Calculated properties

With PET-OMat-S (machine-learned potential), we obtain for TiAg [Pmma] ((010) biaxial strain, ε = +2.4%) a lowest optical phonon frequency at Γ (imaginary shown as negative) of 82.74 cm⁻¹.